Task: estimate the LAK on r2SCAN geometries result for an In atom (bonded to 6 O at 2.06 to 2.23 Å) in amorphous InGaZnO4 (cooled at 3 K/ps) (defect-free, quenched sample 2) (remark: such values missed their lab check, which had only other elements; a learned potential made the glass; the sign means little, as η is near 1).
Answer: QCC C_Q for In-115 -169 MHz